Computed values

At the MACE-MPA-0 (machine-learned potential) level, Sn3Ge3Si4 [#44] (ε_biax = +0.75% in the (001) plane) shows an E_strain of 0.626 meV atom⁻¹ and an average in-plane normal stress (+ tensile, − compressive) of 0.524 GPa.
At the PET-OMat-S (machine-learned potential) level, CoNiB [#46] (ε_biax = -0.8% in the (001) plane) shows an E_strain of 1.335 meV atom⁻¹ and an average in-plane normal stress (+ tensile, − compressive) of -3.103 GPa.
According to EAM (force field), Zr6CoAl2 [#189] (ε_[11-20] = +4.5%, uniaxial) (remark: doubtful: it relaxed to a cell whose proportions differ from the given one's by over 8%) has an E_strain of 7.874 meV atom⁻¹ and an applied uniaxial stress (σ > 0 for tension) of 2.464 GPa.
According to SevenNet-0 (machine-learned potential), γ-Nb4N3 [#139] (ε_biax = +2% in the (001) plane) has an E_strain of 12.31 meV atom⁻¹ and an average in-plane normal stress (+ tensile, − compressive) of 7.977 GPa.
According to PET-OMAD-S (machine-learned potential), GeSi7 [#160] (ε_biax = -3% in the (0001) plane) has an E_strain of 22.29 meV atom⁻¹ and an average in-plane normal stress (+ tensile, − compressive) of -6.050 GPa.
At the CHGNet 0.3.0 (machine-learned potential) level, Rb2GeSe3 [#12] (-2.4% strain along the [001] axis, no transverse cell relaxation) shows an E_strain of 0.708 meV atom⁻¹ and an applied uniaxial stress (σ > 0 for tension) of -0.277 GPa.
According to revTPSS, PbCdSeTe [R3m] (-1.6% uniaxial strain along [0001]) has an E_strain of 0.877 meV atom⁻¹ and an applied uniaxial stress (σ > 0 for tension) of -0.608 GPa.
At the PET-OMat-S (machine-learned potential) level, CeOTe [#156] (ε_biax = -0.8% in the (11-20) plane) shows an E_strain of 0.424 meV atom⁻¹ and an average in-plane normal stress (+ tensile, − compressive) of -0.353 GPa.
According to PET-OMat-S (machine-learned potential), GaAlN2 [#156] (ε_biax = -1% in the (0001) plane) has an E_strain of 2.972 meV atom⁻¹ and an average in-plane normal stress (+ tensile, − compressive) of -4.415 GPa.
According to SevenNet-0 (machine-learned potential), ZnN2O6 [Pa-3] (-1.5% biaxial strain in the (110) plane) has an E_strain of 1.075 meV atom⁻¹ and an average in-plane normal stress (+ tensile, − compressive) of -0.925 GPa.
According to PET-MAD-S 1.6+D3(BJ) (machine-learned potential), Hf3ZrS6Se2 [#6] (+4.5% (001) biaxial strain, out-of-plane dimension fixed) has an E_strain of 42.45 meV atom⁻¹ and an average in-plane normal stress (+ tensile, − compressive) of 6.032 GPa.
At the PBE level, SrPSe3 [#14] (+1.5% (001) biaxial strain, out-of-plane dimension fixed) shows an E_strain of 1.401 meV atom⁻¹ and an average in-plane normal stress (+ tensile, − compressive) of 0.763 GPa.